Task: estimate the PET-OMAD-S (machine-learned potential) result for Al6Zr3Hf3C10 [P-3m1, no. 164].
Answer: elastic constant C44 167.8 GPa, Poisson's ratio (Hill) 0.198, v_L (polycrystal) 7.521 km s⁻¹, polycrystalline shear wave velocity 4.614 km s⁻¹ and Debye temperature from elastic constants 664.5 K

Task: estimate the MACE-MPA-0 (machine-learned potential) result for InGa4AlSb6 [P3m1].
Answer: elastic constant C44 21.24 GPa

Task: estimate the PET-OMat-S+D3(BJ) (machine-learned potential) result for In4TeSe2S [P3m1].
Answer: elastic constant C44 10.77 GPa and Poisson's ratio (Hill) 0.278

Q: What does PET-OMat-S+D3(BJ) (machine-learned potential) give for ordered GaTe0.5Se0.5 [R3m, no. 160]?
A: The elastic constant C44 is 11.62 GPa and the Poisson's ratio (Hill) is 0.237.

Q: What does PET-OMat-S (machine-learned potential) give for In2AlAsSb2 [P3m1]?
A: The elastic constant C44 is 19.17 GPa.

Task: estimate the Stillinger-Weber (force field) result for ordered ZnSe0.5Te0.5 [R3m, no. 160].
Answer: elastic constant C44 28.31 GPa, Poisson's ratio (Hill) 0.316, v_L (polycrystal) 4.722 km s⁻¹, polycrystalline shear wave velocity 2.447 km s⁻¹ and Debye temperature from elastic constants 276.6 K

Q: What does MACE-MPA-0 (machine-learned potential) give for ScGaCu2O4 [P-3m1, no. 164]?
A: The elastic constant C44 is 25.56 GPa.

Task: estimate the PET-OMat-S+D3(BJ) (machine-learned potential) result for Hf3Si3N8 [R-3m, no. 166].
Answer: elastic constant C44 64.18 GPa, Poisson's ratio (Hill) 0.346, v_L (polycrystal) 6.460 km s⁻¹, polycrystalline shear wave velocity 3.133 km s⁻¹ and Debye temperature from elastic constants 475.3 K

Task: estimate the PET-OMat-S (machine-learned potential) result for NiFe2Mn [P4mm, no. 99].
Answer: elastic constant C44 139.4 GPa, Poisson's ratio (Hill) 0.116, v_L (polycrystal) 4.927 km s⁻¹, polycrystalline shear wave velocity 3.248 km s⁻¹ and Debye temperature from elastic constants 479.2 K

Q: What does MACE-MPA-0 (machine-learned potential) give for MgCdSSe [P3m1, no. 156]?
A: The elastic constant C44 is 14.05 GPa, the Poisson's ratio (Hill) is 0.350, the v_L (polycrystal) is 4.173 km s⁻¹, the polycrystalline shear wave velocity is 2.006 km s⁻¹ and the Debye temperature from elastic constants is 224.7 K.

Q: What does PET-OMat-S (machine-learned potential) give for Ag2Co3Tm [P6/mmm, no. 191]?
A: The elastic constant C44 is 42.68 GPa.

Q: What does EAM (force field) give for Al10CoMo [R-3, no. 148] (remark: doubtful: it relaxed to a cell whose proportions differ from the given one's by over 8%)?
A: The elastic constant C44 is 21.53 GPa.

Task: estimate the SevenNet-0 (machine-learned potential) result for IrMnBaAs2 [I-4m2, no. 119].
Answer: elastic constant C44 17.24 GPa

Q: What does PET-OMat-S (machine-learned potential) give for AuGaAlP3 [P3m1]?
A: The elastic constant C44 is 21.64 GPa.

Q: What does rev-vdW-DF2 give for GePbC2 [P-6m2, no. 187] (remark: doubtful)?
A: The elastic constant C44 is 11.20 GPa and the Poisson's ratio (Hill) is 0.272.

Q: What does EAM (force field) give for AlCu2Co [R-3m, no. 166]?
A: The elastic constant C44 is 21.25 GPa, the Poisson's ratio (Hill) is 0.351, the v_L (polycrystal) is 4.206 km s⁻¹, the polycrystalline shear wave velocity is 2.014 km s⁻¹ and the Debye temperature from elastic constants is 288.1 K.